Within DFT (r2SCAN), orthorhombic FeGa2 in Fddd is found to have a density of 7.92 g/cm³ and a cohesive energy of 3.46 eV per atom.

RhIrAs in F-43m was studied in r2SCANh, where its density equals 13.37 g/cm³.

Within vdW-DF3-opt2, rhombohedral Cs3Br2 in R-3m is found to have a density of 3.19 g/cm³, an energy relative to competing phases of 30 meV per atom and a N(E_F) of 0.27 per eV per atom.

hexagonal BaAuBe in P63/mmc was studied in r2SCAN+rVV10, where its density equals 7.64 g/cm³, its energy relative to competing phases equals 254 meV per atom, its cohesive energy equals 3.56 eV per atom and its N(E_F) equals 0.92 per eV per atom.